First-principles data

With r²SCAN, we obtain for rock-salt ZrSe a least plasma energy over polarisations of 8.06 eV, a ratio of the second-greatest to the greatest of the three principal plasma energies of 1, a share of sunlight that a flat surface absorbs of 16 %, a transmittance of daylight through a film 200 nm thick of 0.00 %, a plasmonic quality −ε1/ε2 at 555 nm of 2.05 and a reflectance at 555 nm of 79 %.
With r²SCAN, we obtain for YCo2Ga3 (Cmcm) (wavelength: 633, thickness: 10) a least plasma energy over polarisations of 2.64 eV, a ratio of the second-greatest to the greatest of the three principal plasma energies of 0.95, a reflectance at 633 nm of 49 %, a plasmonic quality −ε1/ε2 at 633 nm of 0.00, a lightness L* of 74 and a redness a* of 1.
Calculations on LiMgPtGe (F-43m) with r²SCAN yield a least plasma energy over polarisations of 6.45 eV, a ratio of the second-greatest to the greatest of the three principal plasma energies of 1, a share of sunlight that a flat surface absorbs of 38 %, a transmittance of daylight through a film 10 nm thick of 75 %, a plasmonic quality −ε1/ε2 at 633 nm of 0.99 and a reflectance at 633 nm of 52 %.
With r²SCAN, we obtain for CuMg4O5 (I4/mmm) a least plasma energy over polarisations of 0.08 eV, a ratio of the second-greatest to the greatest of the three principal plasma energies of 1, a share of sunlight that a flat surface absorbs of 71 %, a transmittance of daylight through a film 10 nm thick of 97 %, a plasmonic quality −ε1/ε2 at 633 nm of 0.00 and a reflectance at 633 nm of 4 %.
Calculations on Ca3Zn4Ge4 (Immm) (wavelength: 920, thickness: 10) with r²SCAN yield a least plasma energy over polarisations of 1.33 eV, a ratio of the second-greatest to the greatest of the three principal plasma energies of 0.60, a reflectance at 920 nm of 47 %, a plasmonic quality −ε1/ε2 at 920 nm of 0.00, a lightness L* of 79 and a redness a* of 0.00.
With r²SCAN, we obtain for La2SI2 (R-3m) a least plasma energy over polarisations of 0.13 eV, a ratio of the second-greatest to the greatest of the three principal plasma energies of 1, a share of sunlight that a flat surface absorbs of 61 %, a transmittance of daylight through a film 10 nm thick of 64 %, a plasmonic quality −ε1/ε2 at 633 nm of 0.00 and a reflectance at 633 nm of 23 %.
With r²SCAN, we obtain for Ho3InN (Pm-3m) a least plasma energy over polarisations of 3.34 eV, a ratio of the second-greatest to the greatest of the three principal plasma energies of 1, a share of sunlight that a flat surface absorbs of 52 %, a transmittance of daylight through a film 10 nm thick of 19 %, a plasmonic quality −ε1/ε2 at 633 nm of 0.00 and a reflectance at 633 nm of 57 %.
With r²SCAN, we obtain for Rb2LaNb2O7 (Cmcm) a least plasma energy over polarisations of 0.03 eV, a ratio of the second-greatest to the greatest of the three principal plasma energies of 0.97, a share of sunlight that a flat surface absorbs of 78 %, a transmittance of daylight through a film 10 nm thick of 95 %, a plasmonic quality −ε1/ε2 at 633 nm of 0.00 and a reflectance at 633 nm of 6 %.
With GGA-PBEsol, we obtain for PrPd2O4 (I4_1/a) (wavelength: 633, thickness: 10) a least plasma energy over polarisations of 0.63 eV, a ratio of the second-greatest to the greatest of the three principal plasma energies of 1, a reflectance at 633 nm of 21 %, a plasmonic quality −ε1/ε2 at 633 nm of 0.00, a lightness L* of 58 and a redness a* of -2.
With r²SCAN, we obtain for Cu2MnAlSe4 (I-4) a least plasma energy over polarisations of 2.10 eV, a ratio of the second-greatest to the greatest of the three principal plasma energies of 1, a share of sunlight that a flat surface absorbs of 73 %, a transmittance of daylight through a film 10 nm thick of 85 %, a plasmonic quality −ε1/ε2 at 633 nm of 0.00 and a reflectance at 633 nm of 15 %.
With GGA-PBEsol, we obtain for sudburyite (PdSb) (P6_3/mmc) (wavelength: 633, thickness: 10) a least plasma energy over polarisations of 6.62 eV, a ratio of the second-greatest to the greatest of the three principal plasma energies of 1, a reflectance at 633 nm of 72 %, a plasmonic quality −ε1/ε2 at 633 nm of 1.00, a lightness L* of 86 and a redness a* of -2.
With GGA-PBEsol, we obtain for ZrRhCu (Cmcm) (wavelength: 633, thickness: 10) a least plasma energy over polarisations of 3.71 eV, a ratio of the second-greatest to the greatest of the three principal plasma energies of 0.99, a reflectance at 633 nm of 55 %, a plasmonic quality −ε1/ε2 at 633 nm of 0.00, a lightness L* of 78 and a redness a* of 1.